gas-phase reaction Si(CH3)3(NHSi(CH3)3) + Si(OH)(NH2)3 → Si(CH3)3(OSi(NH2)3) + Si(CH3)3(NH2), second reactant: a molecular model of a silanol on nitride; surface modeled: silicon nitride by ωB97M-V//ωB97X-D3(BJ) (remark: not checked against measurements) => activation enthalpy at 298 K relative to the separated reactants on the singlet surface 84.0 kJ mol⁻¹
gas-phase reaction Sn(NEt2)2 → Sn(NHEt)(NEt2) + C2H4 by CCSD(T)//PBE0-D3(BJ) (remark: not checked against measurements) => ΔH^‡(298 K), single step 251.3 kJ mol⁻¹
gas-phase reaction Al(CH3CH(CH2)CH3)2Cl → AlH(CH3CH(CH2)CH3)Cl + CH3C(CH2)CH3 by CCSD(T)//PBE0-D3(BJ) (remark: the same calculation in ωB97M-V missed its lab check on main-group barriers) => ΔH‡_298 (single step) 116.2 kJ mol⁻¹
gas-phase oxidative addition CoCp(CO) + NH3 → CoH(NH2)Cp(CO) by r2SCAN-D4//ωB97X-D3(BJ) (remark: the same calculation in ωB97M-V missed its lab check on activation energies) => enthalpy of activation at 298 K (triplet pathway, from separated reactants) 96.4 kJ mol⁻¹
gas-phase reaction cyclo[C(CH3)CH2CH2CH2CH] → cyclo[C(CH3)CHCH2CHCH] + H2 by optB88-vdW//PBE0-D3(BJ) (remark: the same calculation in ωB97M-V missed its lab check on main-group barriers) => ΔH‡_298 (single step) 214.5 kJ mol⁻¹
gas-phase reaction InH2I → InH + HI by ωB97M(2)//PBE0-D3(BJ) (remark: not checked against measurements) => ΔH^‡(298 K), single step 183.4 kJ mol⁻¹
silyl-transfer reaction InCl3 + SiH4 → In(SiH3)Cl2 + HCl in the gas phase by PBE0-D3(BJ)//ωB97X-D3(BJ) (remark: not checked against measurements) => activation enthalpy at 298 K relative to the separated reactants on the singlet surface 114.2 kJ mol⁻¹
gas-phase abstraction Pt(CH3)2(cod) + CH3 → Pt(cyclo[CH2CH2CHCHCH2CHCHCH])(CH3)2 + CH4, cod: 1,5-cyclooctadiene by ωB97M-V//ωB97X-D3(BJ) (remark: this method missed its lab check on activation energies) => enthalpy barrier at 298 K with respect to the free reactants on the doublet potential energy surface 34.2 kJ mol⁻¹
gas-phase reaction InMe2(dmp) + NH3 → InMe(NH2)(dmp) + CH4, dmp: 3-dimethylaminopropyl by ωB97M-V//PBE0-D3(BJ) (remark: not checked against measurements; the barrier from the reactants' complex may be much higher) => single-step enthalpy of the transition state relative to separated reactants at 298 K 98.8 kJ mol⁻¹, one-step free-energy barrier at T = 298 K and p = 1 bar, measured from the isolated reactants 143 kJ mol⁻¹, one-step free-energy barrier at T = 500 K and p = 1 bar, measured from the isolated reactants 175 kJ mol⁻¹, one-step free-energy barrier at T = 700 K and p = 1 bar, measured from the isolated reactants 205 kJ mol⁻¹
gas-phase reaction WCl5 + Si(OH)2(OSiH3)2 → W(OSi(OH)(OSiH3)2)Cl4 + HCl, second reactant: a molecular model of a geminal silanol; surface modeled: silica by ωB97M-V//ωB97X-D3(BJ) (remark: not checked against measurements; strong spin-orbit coupling is left out) => enthalpy barrier at 298 K with respect to the free reactants on the doublet potential energy surface -20.2 kJ mol⁻¹
gas-phase reaction Ta(NtBu)(OiPr)3 → Ta(NtBu)H(OiPr)2 + Me2CO by ωB97M-V//PBE0-D3(BJ) (remark: not checked against measurements; the saddle lies below the separated products) => ΔH^‡(298 K), single step 189.6 kJ mol⁻¹, Gibbs free energy of activation at 298 K and 1 bar (one step) 187 kJ mol⁻¹, Gibbs free energy of activation at 500 K and 1 bar (one step) 185 kJ mol⁻¹, Gibbs free energy of activation at 700 K and 1 bar (one step) 183 kJ mol⁻¹
vapor-phase conversion of BCl3 and SiH(CH3)3 into BHCl2 and SiCl(CH3)3 by exchange of ligands by PBE0-D3(BJ)//ωB97X-D3(BJ) (remark: not checked against measurements) => activation enthalpy at 298 K relative to the separated reactants on the singlet surface 47.4 kJ mol⁻¹
gas-phase reaction MoOF4 + cyclo[NHSiH2NHSiH2] → MoO(NHSiH2NHSiH2F)F3, second reactant: a molecular model of a silazane ring of two Si; surface modeled: silicon nitride by PBE0-D3(BJ)//ωB97X-D3(BJ) (remark: not checked against measurements; a structure keeps a stray imaginary mode) => activation enthalpy at 298 K relative to the separated reactants on the singlet surface -37.4 kJ mol⁻¹
gas-phase reaction HCl + Si(OSiH3)3 → H + SiCl(OSiH3)3, second reactant: a molecular model of an E′ centre, which is a threefold Si with an unpaired electron; surface modeled: silica by PW6B95-D3(BJ)//ωB97X-D3(BJ) (remark: not checked against measurements) => enthalpy barrier at 298 K with respect to the free reactants on the doublet potential energy surface 28.2 kJ mol⁻¹
gas-phase reaction InH2(nPr) → InH + C3H8 by PBE0-D3(BJ) (remark: not checked against measurements) => ΔH^‡(298 K), single step 202.2 kJ mol⁻¹, entropy change from reactants to transition state at 298 K and 1 bar, one step -8 J/(mol K)
the gas-phase reaction MoO2I2 + SiH4 → MoO2HI + SiH3I by ωB97M-V//PBE0-D3(BJ) (remark: not checked against measurements) => single-step enthalpy of the transition state relative to separated reactants at 298 K 112.9 kJ mol⁻¹, one-step free-energy barrier at T = 298 K and p = 1 bar, measured from the isolated reactants 153 kJ mol⁻¹, one-step free-energy barrier at T = 500 K and p = 1 bar, measured from the isolated reactants 182 kJ mol⁻¹, one-step free-energy barrier at T = 700 K and p = 1 bar, measured from the isolated reactants 211 kJ mol⁻¹
gas-phase reaction La(NHMe)3 → LaH(NHMe)2 + HN=CH2 by PBE0-D3(BJ) (remark: not checked against measurements; the saddle lies below the separated products) => ΔH^‡(298 K), single step 135.7 kJ mol⁻¹, entropy change from reactants to transition state at 298 K and 1 bar, one step 8 J/(mol K)
gas-phase protolysis CoCp(CO)2 + HCOOH → Co(HCOO)(CO)2 + CpH by PW6B95-D3(BJ)//ωB97X-D3(BJ) (remark: the same calculation in ωB97M-V missed its lab check on activation energies) => enthalpy of activation at 298 K (triplet pathway, from separated reactants) 61.6 kJ mol⁻¹
the gas-phase reaction Ti(OMe)4 → TiH(OMe)3 + HCHO by ωB97M-V//PBE0-D3(BJ) (remark: not checked against measurements; the saddle lies below the separated products) => ΔH^‡(298 K), single step 223.0 kJ mol⁻¹, Gibbs free energy of activation at 298 K and 1 bar (one step) 228 kJ mol⁻¹, Gibbs free energy of activation at 500 K and 1 bar (one step) 227 kJ mol⁻¹, Gibbs free energy of activation at 700 K and 1 bar (one step) 225 kJ mol⁻¹
gas-phase reaction Rh(EtCp)(chd) + H2 → RhH(chd) + EtCpH, chd: 1,3-cyclohexadiene by CCSD(T)//PBE0-D3(BJ) (remark: not checked against measurements; the saddle lies below the separated products; oxidative addition wasn't searched) => single-step enthalpy of the transition state relative to separated reactants at 298 K 193.0 kJ mol⁻¹
gas-phase reaction HiPr-amd → CH3CH(CH3)NHC(CH3)NH + CH3CHCH2, HiPr-amd: N,N'-diisopropylacetamidine by r2SCAN-D4//PBE0-D3(BJ) (remark: the same calculation in ωB97M-V missed its lab check on main-group barriers) => ΔH‡_298 (single step) 248.4 kJ mol⁻¹
gas-phase reaction Ge(iPr)Cl3 → GeHCl3 + propene by ωB97M(2)//PBE0-D3(BJ) (remark: not checked against measurements) => ΔH^‡(298 K), single step 367.6 kJ mol⁻¹
vapor-phase conversion of Mo(CO)5 into MoH(OH)(CO)5 via H2O oxidative addition by CCSD(T)//ωB97X-D3(BJ) (remark: the same calculation in ωB97M-V missed its lab check on activation energies; its basis overbinds saddles with such heavy atoms, so the barrier is probably too low) => activation enthalpy at 298 K relative to the separated reactants on the singlet surface 98.5 kJ mol⁻¹
the gas-phase reaction SiH3N(CH3)2 → SiHN(CH3)2 + H2 by PBE0-D3(BJ) (remark: the same calculation in ωB97M-V missed its lab check on main-group barriers) => ΔH‡_298 (single step) 241.6 kJ mol⁻¹, Eyring activation entropy at 298 K and 1 bar (single step) 5 J/(mol K)
gas-phase reaction BCl2(StBu) → BCl2(SH) + Me2C=CH2 by PBE0-D3(BJ) (remark: not checked against measurements) => ΔH^‡(298 K), single step 202.0 kJ mol⁻¹, entropy change from reactants to transition state at 298 K and 1 bar, one step 26 J/(mol K)
gas-phase abstraction reaction of BBr3 with CH3 to give BBr2 and CH3Br by CCSD(T)//ωB97X-D3(BJ) (remark: the same calculation in ωB97M-V missed its lab check on activation energies; the saddle lies below the separated products; its basis overbinds saddles with such heavy atoms, so the barrier is probably too low) => enthalpy barrier at 298 K with respect to the free reactants on the doublet potential energy surface 114.4 kJ mol⁻¹
the gas-phase reaction ZrCp2Me2 + H2O → ZrCpMe2(OH) + CpH by ωB97M(2)//PBE0-D3(BJ) (remark: not checked against measurements; the barrier from the reactants' complex may be much higher) => single-step enthalpy of the transition state relative to separated reactants at 298 K 107.7 kJ mol⁻¹
the gas-phase reaction Al(CH3CH(CH2)CH3)2I → AlH(CH3CH(CH2)CH3)I + CH3C(CH2)CH3 by CCSD(T)//PBE0-D3(BJ) (remark: the same calculation in ωB97M-V missed its lab check on main-group barriers) => ΔH‡_298 (single step) 112.0 kJ mol⁻¹
the gas-phase reaction Te(NEtMe)2 + H2O → Te(NEtMe)(OH) + HNEtMe by ωB97M-V//PBE0-D3(BJ) (remark: not checked against measurements; the barrier from the reactants' complex may be much higher) => single-step enthalpy of the transition state relative to separated reactants at 298 K 33.9 kJ mol⁻¹, one-step free-energy barrier at T = 298 K and p = 1 bar, measured from the isolated reactants 80 kJ mol⁻¹, one-step free-energy barrier at T = 500 K and p = 1 bar, measured from the isolated reactants 111 kJ mol⁻¹, one-step free-energy barrier at T = 700 K and p = 1 bar, measured from the isolated reactants 142 kJ mol⁻¹
gas-phase protolysis WH2Cp2 + N2H4 → WH(NH2NH)Cp2 + H2 by ωB97M-V//ωB97X-D3(BJ) (remark: this method missed its lab check on activation energies) => activation enthalpy at 298 K relative to the separated reactants on the singlet surface 251.4 kJ mol⁻¹
gas-phase reaction SiCl3OCH(CH3)2 → CH3CHCH2 + SiCl3OH by CCSD(T)//PBE0-D3(BJ) (remark: the same calculation in ωB97M-V missed its lab check on main-group barriers) => ΔH‡_298 (single step) 229.9 kJ mol⁻¹
gas-phase reaction Al(N(CH3)2)(C2H5)2 → AlH(C2H5)2 + CH3NCH2 by ωB97M-V//PBE0-D3(BJ) (remark: this method missed its lab check on main-group barriers; the saddle lies below the separated products) => ΔH‡_298 (single step) 159.1 kJ mol⁻¹